DFT results

| Formula | Symmetry | Case | observed | Theory | Result |
|---|---|---|---|---|---|
| SrCa3Si8 | C222, No. 21 | -2.4% [010] uniaxial strain | - | r2SCAN | calculated band gap 0.00 eV |
| BaFCl | P4/nmm, No. 129 | - | refractive index = 1.64 (tetragonal, at 589 nm, single index listed) | PBEsol | lowest optical phonon at the zone centre (negative if imaginary) 80.78 cm⁻¹; mean electronic relative permittivity 3.072; long-wavelength refractive index (mean over directions) 1.753; birefringence (extraordinary less ordinary index) -0.013 |
| In3P2As | I-4m2, No. 119 | - | - | MACE-MPA-0+D3(BJ) (machine-learned potential) | lowest optical phonon at the zone centre (negative if imaginary) 58.28 cm⁻¹ |
| WTiO4 | Pmn2_1, No. 31 | +2% (001) biaxial strain | - | r2SCAN | volume 11.0 Å³ per atom |